Simulation summary

r2SCAN+rVV10 predicts that Si24.2P5.1Mg4.8O65.9 glass (remark: a learned potential made the glass) has an ion-clamped dielectric constant of 2.29 and an ε(0) of 4.81.
r2SCAN+rVV10 gives amorphous Al72Ti19Mg9 oxide (remark: a learned potential made the glass) an ion-clamped dielectric constant of 3.31 and an ε(0) of 11.9.
r2SCAN+rVV10 predicts that amorphous Si85Al15 oxynitride with 52% N (remark: a learned potential made the glass) has an ion-clamped dielectric constant of 3.32 and an ε(0) of 7.20.
r2SCAN+rVV10 predicts that amorphous Si89Mg11 oxide (remark: a learned potential made the glass) has an ion-clamped dielectric constant of 2.21 and an ε(0) of 4.41.
r2SCAN+rVV10 gives GeS glass (atomic ratio Ge:S = 39:61) (remark: a learned potential made the glass) an ion-clamped dielectric constant of 5.85 and an ε(0) of 9.68.
r2SCAN+rVV10 gives amorphous Ge20In8Se72 (remark: a learned potential made the glass) an ion-clamped dielectric constant of 6.65 and an ε(0) of 10.7.
r2SCAN+rVV10 gives Hf–Al–O–N glass (28.9 at.% Hf, 5.9 at.% Al, 61.9 at.% O and 3.3 at.% N) (remark: a learned potential made the glass) an ion-clamped dielectric constant of 4.34 and an ε(0) of 19.1.
r2SCAN+rVV10 gives BN:H glass (51 at.% B, 21 at.% N and 28 at.% H, 2.017 g/cm3) (remark: a learned potential made the glass) an ion-clamped dielectric constant of 4.98 and an ε(0) of 6.58.
r2SCAN+rVV10 gives amorphous Si61Al15Mg13B11 oxynitride with 61% N (remark: a learned potential made the glass) an ion-clamped dielectric constant of 3.36 and an ε(0) of 7.51.
r2SCAN+rVV10 predicts that Si:H glass (76 at.% Si and 24 at.% H, 2.129 g/cm3) (remark: a learned potential made the glass) has an ion-clamped dielectric constant of 14.0 and an ε(0) of 15.4.
r2SCAN+rVV10 predicts that Ti20.3Nb7.9La4.6O67.2 glass (remark: a learned potential made the glass) has an ion-clamped dielectric constant of 5.20 and an ε(0) of 30.1.
r2SCAN+rVV10 gives Y29Zr6.5Si2.7O61.8 glass (remark: a learned potential made the glass) an ion-clamped dielectric constant of 3.99 and an ε(0) of 18.9.
r2SCAN+rVV10 predicts that Si–Mg–B–O–N glass (25.6 at.% Si, 11.7 at.% Mg, 6.1 at.% B, 26.1 at.% O and 30.6 at.% N) (remark: a learned potential made the glass) has an ion-clamped dielectric constant of 3.22 and an ε(0) of 7.77.
r2SCAN+rVV10 predicts that Al–La–B–O–N glass (32.5 at.% Al, 5.8 at.% La, 2.9 at.% B, 52.9 at.% O and 5.9 at.% N) (remark: a learned potential made the glass) has an ion-clamped dielectric constant of 3.14 and an ε(0) of 11.0.
r2SCAN+rVV10 predicts that Zr11.4Ta9.5Ge7Te3.8O68.3 glass (remark: a learned potential made the glass) has an ion-clamped dielectric constant of 4.09 and an ε(0) of 16.8.
r2SCAN+rVV10 gives Ta25.3Te3.8O70.9 glass (remark: a learned potential made the glass) an ion-clamped dielectric constant of 4.20 and an ε(0) of 19.9.
r2SCAN+rVV10 predicts that AsTeSe glass (atomic ratio As:Te:Se = 49:40:11) (remark: a learned potential made the glass) has an ion-clamped dielectric constant of 14.4 and an ε(0) of 21.6.
r2SCAN+rVV10 gives amorphous Al54Ti46 oxide (remark: a learned potential made the glass) an ion-clamped dielectric constant of 4.05 and an ε(0) of 15.7.
r2SCAN+rVV10 predicts that GaGeS glass (atomic ratio Ga:Ge:S = 16:50:34) (remark: a learned potential made the glass) has an ion-clamped dielectric constant of 15.8 and an ε(0) of 23.6.
r2SCAN+rVV10 predicts that LaAlO3 glass (remark: a learned potential made the glass) has an ion-clamped dielectric constant of 3.59 and an ε(0) of 18.5.
r2SCAN+rVV10 predicts that Hf14.6Ta9.6Al7.3Sc1.7O66.8 glass (remark: a learned potential made the glass) has an ion-clamped dielectric constant of 4.17 and an ε(0) of 17.9.
r2SCAN+rVV10 gives amorphous Zr44La22Si20Hf14 oxide (remark: a learned potential made the glass) an ion-clamped dielectric constant of 4.03 and an ε(0) of 18.8.
r2SCAN+rVV10 gives Al24Zn10.8P5.2O59.9 glass (remark: a learned potential made the glass) an ion-clamped dielectric constant of 2.82 and an ε(0) of 7.77.
r2SCAN+rVV10 gives GeSiAsSe glass (atomic ratio Ge:Si:As:Se = 9:29:27:35) (remark: a learned potential made the glass) an ion-clamped dielectric constant of 8.00 and an ε(0) of 12.0.